When the (100) face of Ir2PdSi2 (P4/mbm) (14.0 Å film) is calculated with GGA-PBEsol, the specific surface energy is 2.3 J m⁻².

When the (010) face of BaMgSi (Pnma) (9.5 Å film) is calculated with MACE-MPA-0 (machine-learned potential), the specific surface energy is 0.7 J m⁻².

We ran WC on the (010) face of Pd4Au3Sn2 (C2/m) (6.2 Å film) (remark: doubtful: it includes the strain energy of another functional's geometry) and found that its specific surface energy is 1.3 J m⁻².

When the (110) surface of Ta4Nb5Rh (P4/mmm) (9.2 Å film) is calculated with r2SCAN meta-GGA, the specific surface energy is 2.4 J m⁻².

We ran PBEsol+D3 on the (0001) face of GaP (R-3m) (12.7 Å film) (remark: doubtful: it includes the strain energy of another functional's geometry) and found that its specific surface energy is 1.8 J m⁻². In experiments on GaP (zinc-blende, F-43m), the surface energy is 1.9 J/m² ((110) face).

We ran SCAN+rVV10 on the (110) face of TaNi4Al5 (P4/mmm) (8.0 Å film) (remark: doubtful: it includes the strain energy of another functional's geometry) and found that its specific surface energy is 2.2 J m⁻².

We ran BEEF-vdW on the (010) face of HgZn2S3 (Fdd2) (17.6 Å film) (remark: doubtful: it includes the strain energy of another functional's geometry) and found that its specific surface energy is 0.4 J m⁻².

When the (110) face of SrMg2Y (P4/mmm) (5.6 Å film) is calculated with GGA-PBEsol, the specific surface energy is 0.7 J m⁻².

When the (010) face of TaRh2 (Cmmm) (11.9 Å film) is calculated with rev-vdW-DF2 (remark: doubtful: it includes the strain energy of another functional's geometry), the specific surface energy is 2.9 J m⁻².

We ran PET-OMat-S (machine-learned potential) on the (10-11) surface of W4Ni9 (R-3m) (7.9 Å film) and found that its specific surface energy is 2.6 J m⁻².

We ran GGA-PBEsol on the (010) face of LiLa2O3H (Immm) (7.5 Å film) and found that its specific surface energy is 1.0 J m⁻².

When the (110) face of Y5IrZn4 (P4/mmm) (7.4 Å film) is calculated with HSE06 hybrid DFT (remark: doubtful: it includes the strain energy of another functional's geometry), the specific surface energy is 1.2 J m⁻².

When the (001) face of Ti2As (I4/mmm) (7.0 Å film) is calculated with PET-OMat-S (machine-learned potential), the specific surface energy is 1.3 J m⁻².

When the (110) face of NbRh2Al3 (P4/mmm) (6.2 Å film) is calculated with MS-PBEl (remark: doubtful: it includes the strain energy of another functional's geometry), the specific surface energy is 2.1 J m⁻².

We ran GGA-PBEsol on the (11-20) face of InAl3N2P2 (P3m1) (3.5 Å film) and found that its specific surface energy is 0.3 J m⁻².

We ran GAM on the (010) surface of Au4Cu5Zn (C2/m) (3.9 Å film) (remark: doubtful: it includes the strain energy of another functional's geometry) and found that its specific surface energy is 1.0 J m⁻².